| Formula | Space group | Theory | Result |
|---|---|---|---|
| C12H8CoN4O2 | #14 | r2SCAN+rVV10 | energy of formation -0.1 eV/atom |
| Pd8CuZn2 | C2/m | r²SCAN | plasma frequency 3.90 eV; rms Fermi velocity 3.40 ×10⁵ m/s; resistivity times mean free path 14.1 ×10⁻¹⁶ Ω m²; lowest plasma frequency 3.51 eV; highest plasma frequency 4.34 eV; resistivity times mean free path along best axis 13.0 ×10⁻¹⁶ Ω m² |
| Na5AmO6 | #12 | r2SCAN shifted to the HSE06 gap + SOC | refractive index at 589 nm (at 21° from a) 1.90; refractive index at 589 nm (along b) 1.90; refractive index at 589 nm (at 41° from c) 1.91 |
| Ba4La3YTe8 | #166 | r2SCAN+rVV10 | electrons per atom (filled shells, Te 5s) 1.7; band centre from the Fermi level (filled shells, Te 5s) -11.99 eV; electrons per atom (filled shells, Te 5p) 4.9; band centre from the Fermi level (filled shells, Te 5p) -3.72 eV |
| PbNi2F9 | #5 | HSE06 | sizes of the largest moments within atomic spheres (Ni) 1.68 μB |
| SrZnF5 | #15 | r²SCAN | field gradient Vzz (Sr) 3.08 ×10²¹ V/m²; field gradient's asymmetry (Sr) 0.57; quadrupole coupling size (Sr) 22.7 MHz; highest NQR line (Sr) 3.68 MHz; field gradient Vzz (Zn) 7.85 ×10²¹ V/m²; field gradient's asymmetry (Zn) 0.54 |
| Pd5Pt5In2 | #12 | r²SCAN | states at the Fermi level 0.84 per eV per atom |
| Pt2AuZn8 | Immm | r²SCAN | mean Bader basin volume (Pt) 21.1 Å³; mean Bader basin volume (Au) 21.1 Å³; mean Bader basin volume (Zn) 12.7 Å³ |
| Y2IrAuC | #123 | r²SCAN | mean interband ε2 from 800 to 2500 nm 23 |
| Pd3Cu2Sn | Cmmm | r²SCAN | electrons per atom (filled shells, Sn 5p) 2.7; band centre from the Fermi level (filled shells, Sn 5p) -4.45 eV |
| NbSe2IBr | P-1 | r2SCAN+rVV10 | mean electron mass 1.30 m_e |
| Ni2GaAs | #14 | r²SCAN | electrons per atom (filled shells, As 4s) 1.7; band centre from the Fermi level (filled shells, As 4s) -11.97 eV; electrons per atom (filled shells, As 4p) 3.6; band centre from the Fermi level (filled shells, As 4p) -4.72 eV |